Computed values

tetragonal AlMg (101) [P4/mmm]
functional: RPBE
RPBE ΔE<sub>ads</sub>(*H): -0.04 eV

Ti6C2N [P42/mnm], (210) surface
functional: RPBE
RPBE ΔE<sub>ads</sub>(*H): -1.27 eV

trigonal BiMg<sub>3</sub>Sb (11-20) [P3m1]
functional: RPBE
RPBE ΔE<sub>ads</sub>(*H): 0.07 eV

tetragonal Cu<sub>9</sub>SrSi<sub>4</sub> (001) [I4/mcm]
functional: RPBE
RPBE ΔE<sub>ads</sub>(*H): -0.02 eV

Nb2Sn [P42/mnm], (110) surface, slab: large
functional: RPBE
RPBE ΔE<sub>ads</sub>(*H): -0.99 eV

WAs2 [C2/m], (20-1) surface
functional: RPBE
RPBE ΔE<sub>ads</sub>(*H): -0.08 eV

Cu2CdGeTeS3 [Cm], (010) surface
functional: RPBE
remark: relaxed again to a volume 9% larger than its try's
RPBE ΔE<sub>ads</sub>(*H): 0.49 eV

Li2Ca3Zn2P4 [P-3m1], (0001) surface
functional: RPBE
RPBE ΔE<sub>ads</sub>(*H): 1.29 eV

triclinic Zr<sub>5</sub>C<sub>4</sub> [P-1], slab: large
functional: RPBE
RPBE ΔE<sub>ads</sub>(*H): -0.92 eV

tetragonal ordered Ni<sub>3</sub>Ge<sub>0.5</sub>Si<sub>0.5</sub> (112) [P4/mmm], slab: large
functional: RPBE
RPBE ΔE<sub>ads</sub>(*H): -0.80 eV
DFT-RPBE CO adsorption energy: -1.86 eV
ΔE(*H) − ΔE(*CO) (GGA-RPBE): 1.06 eV

HoIrGe [Pnma], (101) surface
functional: RPBE
RPBE ΔE<sub>ads</sub>(*H): -0.71 eV
RPBE ΔE<sub>ads</sub>(*S): -2.23 eV
ΔE_H* − ΔE_S* (RPBE): 1.52 eV

thulium ruthenium silicide TmRu2Si2 [I4/mmm], (0 0 1) slab
functional: RPBE
RPBE ΔE<sub>ads</sub>(*H): -0.12 eV
RPBE ΔE<sub>ads</sub>(*N): -0.12 eV
ΔE_H* − ΔE_N* (RPBE): 0.008 eV

hexagonal In<sub>3</sub>MgSc<sub>5</sub> (10-10) [P6<sub>3</sub>/mcm]
functional: RPBE
RPBE ΔE<sub>ads</sub>(*H): -1.10 eV

Fe2P-type Pt<sub>2</sub>Ge (11-21) [P-62m]
functional: RPBE
RPBE ΔE<sub>ads</sub>(*H): -0.45 eV
DFT-RPBE OH adsorption energy: 0.40 eV
ΔE(*H) − ΔE(*OH) (GGA-RPBE): -0.85 eV

triclinic Au<sub>4</sub>Pd<sub>7</sub>Dy (001) [P-1]
functional: RPBE
RPBE ΔE<sub>ads</sub>(*H): -0.13 eV

orthorhombic Sn<sub>7</sub>Ni<sub>2</sub>Ce<sub>3</sub> (151) [Cmmm]
functional: RPBE
RPBE ΔE<sub>ads</sub>(*H): 0.01 eV
DFT-RPBE CO adsorption energy: -1.15 eV
ΔE(*H) − ΔE(*CO) (GGA-RPBE): 1.16 eV